{"formula": "Si2N2O", "sg": "Cmc2_1, #36", "case": "cleavage along the (100) plane, sinoite structure (c < b < a), cut through one atomic plane, its atoms split between the two halves, symmetric O termination", "xc": "r2SCAN", "longitudinal elastic constant normal to the plane [GPa]": 325}